Computed values

| Compound | System | Method | V–O bond length to the ligand's alcohol group [Å] | Shortest V–ligand bond distance among the carboxyl O donors [Å] | Longest V–O coordination bond length to a carboxyl donor atom [Å] | Bond distance between vanadium and the oxo oxygen [Å] | V–O(hydroxo) bond length [Å] | Distance between vanadium and the coordinated water oxygen [Å] |
|---|---|---|---|---|---|---|---|---|
| [VO(C6H6O7)(OH)(H2O)](aq) | distorted octahedral, singlet, ligand bound by 1 alcohol O and 2 carboxyl O, protonated at carboxyl O ×2; ligand, in any protonation state: citrate | B3LYP-D4/C-PCM with no outer waters | 1.809 | 1.968 | 2.537 | 1.576 | 1.795 | 2.076 |